{"compound": "Si(100)-(2×1), with one OH and one H on each dimer, and every OH on the same side of the row", "system": "band of the bend of OH bonded to Si (mixed with the Si-O stretch of OH bonded to Si; motion of the slab's own bonds; 4 modes per cell), 1.2 nm² cell", "method": "r²SCAN+rVV10", "remark": "not checked against measurements", "out-of-plane IR intensity per cell [km/mol]": 66}
{"compound": "hydroxylated monoclinic ZrO2(001), with 7.5 bridging OH per nm²", "system": "band of the bend of OH bonded to two Zr (the highest in wavenumber of 4 such; 3 modes per cell) at the reacting site before the step O-H* + SiMe3(NMe2) → O-SiMe3* + HNMe2, 1.1 nm² cell", "method": "r²SCAN+rVV10", "remark": "not checked against measurements", "out-of-plane IR intensity per cell [km/mol]": 4.3}
{"compound": "α-cristobalite SiO₂(101) slab bearing 4.9 single silanols (≡Si-OH) per square nanometer of surface", "system": "band of the bend of CH bonded to two C and Ru (mixed with the wag of CH2 bonded to two C; the 2nd highest in wavenumber of 8 such; one mode per cell) at the reacting site after the step Ru(chd)(CO)3 → Ru(chd)(CO)2* + CO (chd = 1,3-cyclohexadiene), 1.6 nm² cell", "method": "DFT (PBEsol)", "remark": "not checked against measurements; the product may have lower forms", "out-of-plane IR intensity per cell [km/mol]": 1.0}
{"compound": "bare (110)-oriented Mo", "system": "band of the rock of CH3 bonded to three Mo (mixed with the symmetric Mo-C stretch of CH3 bonded to three Mo; the lower in wavenumber of 2 such; one mode per cell) at the reacting site after the step GaMe3 → GaMe2* + Me*, 1.1 nm² cell", "method": "r²SCAN+rVV10", "remark": "not checked against measurements; the product may have lower forms", "out-of-plane IR intensity per cell [km/mol]": 0.1}
{"compound": "hydroxylated (1̄11) face of monoclinic-phase HfO₂ with singly coordinated OH at 2.3 nm⁻² and bridging OH at 2.3 nm⁻²", "system": "band of the C-H stretch of CH bonded to two C and Ru (4 modes per cell) at the reacting site after the step O-H* + Ru(EtCp)(dmpd) → O-Ru(EtCp)* + Hdmpd (dmpd = 2,4-dimethylpentadienyl), 1.3 nm² cell", "method": "rev-vdW-DF2", "remark": "not checked against measurements; the product may have lower forms", "out-of-plane IR intensity per cell [km/mol]": 2.8}
{"compound": "2×1 reconstruction of clean Si₀.₂₅Ge₀.₇₅(001)", "system": "band of the rock of PH2 bonded to Si (one mode per cell) at the reacting site after the step PH3(g) → PH2* + H* (at the two atoms of one dimer (bare Si and bare Si)), 2.5 nm² cell", "method": "DFT (PBEsol)", "remark": "not checked against measurements; the product may have lower forms", "out-of-plane IR intensity per cell [km/mol]": 1.7}
{"compound": "bare Rh(111)", "system": "band of the antisymmetric C-H stretch of CH3 bonded to three Rh (2 modes per cell) at the reacting site after the step InMe3 → InMe2* + Me*, 1.0 nm² cell", "method": "rev-vdW-DF2", "remark": "not checked against measurements; the product may have lower forms", "out-of-plane IR intensity per cell [km/mol]": 0.0}
{"compound": "amorphous Si3N4 with 4.3 NH2 and 4.3 NH per nm²", "system": "band of the Si-N stretch of NH2 bonded to Si (mixed with the motion of the slab's own bonds; the higher in wavenumber of 2 such; 2 modes per cell) at the reacting site after the step N-H* + SiMe3(NMe2) → N-SiMe3* + HNMe2, 1.2 nm² cell", "method": "r²SCAN+rVV10", "remark": "not checked against measurements; one small patch, and a learned potential made the glass; the product may have lower forms", "out-of-plane IR intensity per cell [km/mol]": 41}
{"compound": "bare amorphous InGaZnO4", "system": "band of the symmetric Zn-O stretch of O bonded to Al and two Zn (one mode per cell) at the reacting site after the step AlMe2* → AlMe* + Me* (earlier: AlMe3 monomer dissociates at its bond to Me), 1.2 nm² cell", "method": "rev-vdW-DF2", "remark": "not checked against measurements; one small patch, and a learned potential made the glass; the product may have lower forms; less sure, as it couples to atoms that were held", "out-of-plane IR intensity per cell [km/mol]": 5.5}
{"compound": "hydroxylated hexagonal La₂O₃(0001) at a coverage of 10.0 OH per nm²", "system": "band of the O-H stretch of weakly hydrogen-bonded OH bonded to three La (the higher in wavenumber of 2 such; 2 modes per cell) at the reacting site after the step O-H* + HfCl4 → O-HfCl3* + HCl, 1.2 nm² cell", "method": "r²SCAN+rVV10", "remark": "not checked against measurements; one of several forms of this termination; the product may have lower forms", "out-of-plane IR intensity per cell [km/mol]": 43}
{"compound": "ruthenium(0001) carrying a quarter monolayer of oxygen in hcp hollows, (2×2)", "system": "band of the symmetric C-H stretch of CH3 bonded to Al (one mode per cell) at the reacting site after the step AlMe3 → AlMe2* + Me*, 1.0 nm² cell", "method": "r²SCAN+rVV10", "remark": "not checked against measurements; the product may have lower forms", "out-of-plane IR intensity per cell [km/mol]": 5.1}
{"compound": "bare (110)-oriented Cu", "system": "band of the Mo-O stretch of O bonded to two Cu and Mo (one mode per cell) at the reacting site after the step MoO2Cl2 → MoO2Cl* + Cl*, 1.1 nm² cell", "method": "r²SCAN+rVV10", "remark": "not checked against measurements; the product may have lower forms", "out-of-plane IR intensity per cell [km/mol]": 1.6}
{"compound": "bare W(110)", "system": "band of the rock of CH3 bonded to C (mixed with the twist of CH2 bonded to C and S; the higher in wavenumber of 2 such; one mode per cell) at the reacting site after the step EtSH → SEt* + H* (EtSH dissociates at a bond to H), 1.1 nm² cell", "method": "DFT (PBEsol)", "remark": "not checked against measurements; the product may have lower forms", "out-of-plane IR intensity per cell [km/mol]": 0.3}
{"compound": "hydroxylated (0001) surface of α-Al₂O₃ at a bridging OH coverage of 15.3 nm⁻²", "system": "band of the O-H stretch of weakly hydrogen-bonded OH bonded to two Al (one mode per cell) at the reacting site after the step O-SiMe3* + TiCl4 → O-TiCl3* + SiMe3Cl (earlier: SiMe3(NMe2) binds at O-H and loses NMe2 as HNMe2), 1.4 nm² cell", "method": "DFT (PBEsol)", "remark": "not checked against measurements; the product may have lower forms", "out-of-plane IR intensity per cell [km/mol]": 86}
{"compound": "OH/H-terminated AlN(101̄0) (one OH on each surface Al, one H on each surface N)", "system": "band of the symmetric Mo-O stretch of O bonded to Mo (one mode per cell) at the reacting site after the step O-H* + MoO2Cl2 → O-MoO2Cl* + HCl, 0.9 nm² cell", "method": "r²SCAN+rVV10", "remark": "not checked against measurements; the product may have lower forms", "out-of-plane IR intensity per cell [km/mol]": 0.1}
{"compound": "Ge(110) surface with all other sites capped by H", "system": "band of the bend of GeH bonded to three Ge (2 modes per cell) beside the reacting site before the step PH3(g) → PH2* + H* (at two bonded surface atoms (bare Ge and bare Ge)), 1.4 nm² cell", "method": "r²SCAN+rVV10", "remark": "not checked against measurements", "out-of-plane IR intensity per cell [km/mol]": 1.5}